Computed values

DFT (r2SCAN) gives Ag5(BF4)2F4 (space group P-1) an effective hole mass along a direction tilted 15° from the normal to the a–b plane of 7.7 m_e, an effective hole mass along a direction 17° from the a axis of 27 m_e and a hole effective mass at 20° from the normal to the ac plane of 35 m_e. DFT (r2SCAN) predicts that Li3NpV2Se6 (space group P-1) has a μ_0M_s of 0.38 T. r²SCAN+rVV10 predicts that gallium bismide (space group #69) has a mean Bader charge on gallium atoms of 0.03 e and a mean Bader charge on bismuth atoms of -0.03 e. DFT (r2SCAN) gives HfCuGa2 (space group P4/mmm) a R(450 nm) of 53 %, a R(550 nm) of 51 %, a R(633 nm) of 48 % and a R(650 nm) of 48 %.